First-principles data

Crystal, Space group, System, Theory, Remark, Result
Ru₅Rh₂Al₇, "P2/m, #10", "Cu on the Rh site, 1/4 substitution", GGA-PBEsol, -, average DOS within approximately ±0.4 eV of the Fermi level 0.563 states/eV per atom
RhPt₁₂In₃, "P4/mmm, #123", "neutral antisite Rh on the In sublattice (site 2 of 2), 32-atom supercell, referenced to the pure elements", OFR2, doubtful: it includes the strain energy of another functional's geometry, formation energy 1.7 eV
Mg₆Pd₅Sn, "Immm, #71", "(001) slab, film thickness 13.3 Å", r2SCAN+D3(BJ)-ATM, -, WF 4.1 eV
ZrInTe, "I4/mmm, #139", "(100) slab, film thickness 8.0 Å", HSE12s, doubtful: it includes the strain energy of another functional's geometry, E_surf 1.0 J/m2
MgSnBi₂, "I-42d, #122", -, r2SCAN meta-GGA, -, volume per atom 38 Å³/atom
La₄Y₄Sc, "I4/mmm, #139", "(100) slab, film thickness 10.6 Å", PET-MAD-S 1.6 (machine-learned potential), -, E_surf 1.0 J/m2
AsNbO₄, "P-1, #2", "neutral antisite Nb on the As sublattice, 36-atom supercell, referenced to the pure elements", PET-OMat-S+D3(BJ) (machine-learned potential), -, formation energy -1.1 eV
V6RhPd, Pm-3, "neutral Rh vacancy, 32-atom cell, from the pure elements", GGA-PBEsol, -, formation energy 4.6 eV
PdNi5Se8, I-4m2, "neutral Se interstitial, 28-atom cell, from the pure elements", r2SCAN meta-GGA, -, formation energy 2.2 eV
NiAl, P213, -, PBEsol+DMFT, -, highest long-lived on-site d-electron moment in the paramagnetic (PM) phase 0.000 Bohr magnetons; largest equal-time local magnetic moment of any d shell 0.949 Bohr magnetons; ratio of the quasiparticle effective mass to the band mass 1.156
Ga₄Al₃As₇, "P1, #1", "neutral As interstitial, 42-atom simulation cell", HSE06 hybrid DFT, -, computed widest DOS gap near the Fermi level E_F 1.200 eV; computed E_gap (HOMO-LUMO) 0.000 eV
TaPt8, I4/mmm, "(001) surface, 5.9 Å film", r2SCAN meta-GGA, -, mean NN distance 2.709 Å; geometric slab thickness excluding atomic radii 3.916 Å; minimum interatomic distance 2.668 Å
Zr₂PdNi₃In₂, "P-4m2, #115", "neutral antisite Zr on the In sublattice, 32-atom simulation cell", GAM, -, average DOS within approximately ±0.4 eV of the Fermi level 0.710 states/eV per atom
Hf₄ZrCN₄, "I4mm, #107", "O on the N site (site 1 of 4), 1/20 substitution", r2SCAN+D3(BJ)-ATM, -, average DOS within approximately ±0.4 eV of the Fermi level 0.260 states/eV per atom
Ca₅Ag₃, "Fmmm, #69", "neutral missing Ag atom (10-fold site), 32-atom simulation cell", GGA-PBEsol, -, average DOS within approximately ±0.4 eV of the Fermi level 0.726 states/eV per atom
FeCo3Ni8, P-31m, -, HSEsol, -, average DOS within approximately ±0.4 eV of the Fermi level 0.385 states/eV per atom; spin polarization around the Fermi energy -46.08 %; maximum local spin moment 3.376 Bohr magnetons
RuNiCuAl₂, "I4mm, #107", "(100) slab, film thickness 8.9 Å", SevenNet-0 (machine-learned potential), -, E_surf 2.0 J/m2
delta′-Ti2N, I41/amd, "S substituting for N, 1 in 10", HSE06 hybrid DFT, -, average DOS within approximately ±0.4 eV of the Fermi level 0.321 states/eV per atom
InSnBi, -, "(100) slab, ca. 9 Å thick, outermost indium exchanged for gold", GGA-PBEsol, -, mean NN distance 2.963 Å; out-of-plane distance between the outermost atoms 7.117 Å; separation between a replacement atom and the closest atom in the rest of the thin film 2.747 Å
Ti₂SnN, "R3m, #160", "(11-20) slab, film thickness 6.1 Å", r2SCAN meta-GGA, -, WF 3.8 eV
Ta₃MoS₇Se, "R3m, #160", "neutral missing Ta atom (site 3 of 3), 36-atom supercell, referenced to the pure elements", r2SCAN+D3(BJ), -, formation energy 6.1 eV
Sc₃Ru₃BP₂, "P-62m, #189", "(10-10) slab, film thickness 22.6 Å", r2SCAN+SOC, -, average DOS within approximately ±0.2 eV of the Fermi level 0.321 states/eV per atom
Hf₂ZrCo₃, "P4/mmm, #123", "Ir on the Co site (14-fold site), 1/12 substitution", GGA-PBEsol, -, ΔE_sub -1.0 eV
CsMoO₃, "P2₁/m, #11", "(110) slab, film thickness 8.0 Å", HSE06 hybrid DFT, -, EA 1.8 eV